First-principles data

RuH2(PF3)4 adsorbed on H-precovered Ru(0001) with 10.1 H atoms per nm², 1.59 nm² surface supercell by RPBE//rev-vdW-DF2 (remark: the same calculation in rev-vdW-DF2 missed its lab check on clean surfaces; an adsorbed state may be short-lived; it may split as it lands; the search may have missed a lower arrangement of the layer; it binds differently on the clean surface) -> ΔE_ads relative to the clean surface (positive = weaker adsorption) -0.48 eV
H2O on EtCp-precovered Rh(211) (1.7 EtCp/nm²), 1.78 nm² surface supercell by rev-vdW-DF2 (remark: this method missed its lab check on clean surfaces; the clean surface's cell may differ in width) -> ΔE_ads relative to the clean surface (positive = weaker adsorption) 0.05 eV
CHOH adsorbed on (321)-oriented Mo precovered with ethylbenzene at 1.2 × 10¹⁴ molecules/cm², 1.67 nm² cell, PhEt: ethylbenzene by optB88-vdW//rev-vdW-DF2 (remark: the same calculation in rev-vdW-DF2 missed its lab check on clean surfaces; the clean surface's cell may differ in width) -> ΔE_ads relative to the clean surface (positive = weaker adsorption) -0.07 eV
Al(N(CH3)2)3 adsorbed on Al-terminated θ-CuAl2(001) precovered with 6.6 I per nm², 1.83 nm² cell by r²SCAN+rVV10//rev-vdW-DF2 (remark: the same calculation in rev-vdW-DF2 missed its lab check on clean surfaces; it binds differently on the clean surface) -> ΔE_ads relative to the clean surface (positive = weaker adsorption) 2.11 eV
Co(CO)4 adsorbed on the mixed aluminum/cobalt-terminated (110) face of CoAl already covered with 4.4 hydrogen atoms per square nanometer, 0.91 nm² surface supercell by r²SCAN+rVV10//rev-vdW-DF2 (remark: the same calculation in rev-vdW-DF2 missed its lab check on clean surfaces; it may split as it lands; an adsorbed state may be short-lived; the slab's lower magnetic state isn't used) -> ΔE_ads relative to the clean surface (positive = weaker adsorption) 0.16 eV
Si2H6 at the Si-terminated (111) surface of CoSi2 precovered by 0.7 iPr-dad per nm², 1.49 nm² cell, iPr-dad: 1,4-diisopropyl-1,4-diazabutadiene by rev-vdW-DF2 (remark: this method missed its lab check on clean surfaces; the clean surface's cell may differ in width) -> ΔE_ads relative to the clean surface (positive = weaker adsorption) -0.12 eV
C2H4 adsorbed on Ir(211) precovered with 4.4 CO per nm², 1.82 nm² cell by optB88-vdW//rev-vdW-DF2 (remark: the same calculation in rev-vdW-DF2 missed its lab check on clean surfaces; the clean surface's cell may differ in width) -> ΔE_ads relative to the clean surface (positive = weaker adsorption) 0.27 eV
Sc(N(CH3)2)3 adsorbed on Al/Sc-terminated Al3Sc(111) precovered with 6.9 CH3 per nm², 2.03 nm² cell by RPBE//rev-vdW-DF2 (remark: the same calculation in rev-vdW-DF2 missed its lab check on clean surfaces; it binds differently on the clean surface) -> ΔE_ads relative to the clean surface (positive = weaker adsorption) 0.99 eV
SiH2Cl2 adsorbed on Si-terminated TaSi2(10-12) precovered with 7.9 Br per nm², 1.53 nm² surface supercell by RPBE//rev-vdW-DF2 (remark: the same calculation in rev-vdW-DF2 missed its lab check on clean surfaces; the surface itself rearranges; an adsorbed state may be short-lived; it may split as it lands; the layer has a lower arrangement that the search missed; may include a further rebuilding of the surface; it binds differently on the clean surface) -> ΔE_ads relative to the clean surface (positive = weaker adsorption) 0.13 eV
IrCl(CO)3 adsorbed on the mixed aluminum/iridium-terminated (110) face of IrAl already covered with 5.9 chlorine atoms per square nanometer, 1.02 nm² surface supercell by optB88-vdW//rev-vdW-DF2 (remark: the same calculation in rev-vdW-DF2 missed its lab check on clean surfaces; the layer rearranges into a higher form than its reference, and a lower one may exist; an adsorbed state may be short-lived; it may split as it lands) -> ΔE_ads relative to the clean surface (positive = weaker adsorption) 0.74 eV
NiCp(NO) adsorbed on Ni/Si-terminated NiSi(111) precovered with 7.8 Ni per nm², 1.16 nm² surface supercell by r²SCAN+rVV10//rev-vdW-DF2 (remark: the same calculation in rev-vdW-DF2 missed its lab check on clean surfaces; it binds differently on the clean surface) -> ΔE_ads relative to the clean surface (positive = weaker adsorption) -0.56 eV
SiHCl3 adsorbed on Si-terminated NbSi2(10-12) precovered with 16.3 F per nm², 1.53 nm² cell by RPBE//rev-vdW-DF2 (remark: the same calculation in rev-vdW-DF2 missed its lab check on clean surfaces; the surface itself rearranges; an adsorbed state may be short-lived; the layer has a lower arrangement that the search missed; may include a further rebuilding of the surface) -> ΔE_ads relative to the clean surface (positive = weaker adsorption) -0.06 eV